First-principles data

A (001)-oriented film of intermetallic SrCuSn₂ (about 9 Å thick, with Al for the outermost Sn) was studied in GGA-PBEsol, where its mean nearest-neighbour (NN) spacing equals 2.751 Å, its height difference Δz between the highest and lowest atoms equals 6.924 Å and its separation between a replacement atom and the closest atom in the rest of the thin film equals 2.379 Å.